Computed values

Compound	Space group	Case	Functional	Remark	Result
orthorhombic La2Pt4CuSi3	C222	neutral Si-site vacancy (VSi) (5-fold site), 40-atom cell	r2SCAN	-	electronic density of states near the Fermi level (within about 0.4 eV) 0.485 states/eV per atom
tetragonal InGa4P2As3	I-4m2	(100) facet, 8.0 Å film	r2SCAN	-	surface formation energy 0.7 J/m²
tetragonal Au5SiSb	P4/mmm	neutral N in an interstitial position (N_i), 28-atom cell	LDA	-	electronic density of states near the Fermi level (within about 0.4 eV) 0.293 states/eV per atom
monoclinic W2CoRuCu3Ni	C2/m	-	PBEsol	-	formation energy per atom 0.3 eV per atom
rhombohedral Ni3Au2In2	R-3m	Ga substitutional on In (GaIn), 12.5% Ga	r2SCAN	-	lattice parameter a 4.316 Å; lattice constant c 20.18 Å; average nearest-neighbor distance at the 10-coordinate dopant site 2.627 Å; change in average atomic volume -1.386 %
tetragonal Ca2Au4Ga3Sn	P-4m2	neutral Sn on the Ga site (SnGa) (4-fold site), 30-atom cell, from the pure elements	r²SCAN+SOC	-	formation energy E_f 0.3 eV
tetragonal InGaAsSb	P-4m2	neutral Ga on the In site (GaIn), 32-atom cell	r²SCAN+D3(BJ)	-	calculated energy separation between the highest filled and lowest empty states 0.000 eV
tetragonal Pt4Au5	I4/mmm	(110) facet, 18.1 Å film	SG4	-	electronic density of states near the Fermi level (within about 0.2 eV) 0.835 states/eV per atom
monoclinic ZrTe2	C2/m	(100) facet, 9.5 Å film	HISS	doubtful: it includes the strain energy of another functional's geometry	surface formation energy 0.4 J/m²
tetragonal WCu4Al3	P4/mmm	-	PET-OMat-S (machine-learned potential)	doubtful: it relaxed to a cell whose proportions differ from the given one's by over 8%	B0 138 GPa
rhombohedral In4Ga2AlP7	R3m	Hg substitutional on In (HgIn) (site 3 of 4), 1 in 12	PBEsol+D3(BJ)	doubtful	calculated largest energy gap near the Fermi level 0.357 eV
trigonal CdCo2F6	P-31m	(10-10) facet, 13.4 Å film	BLYP	-	total magnetic moment per atom 0.7 μ_B/atom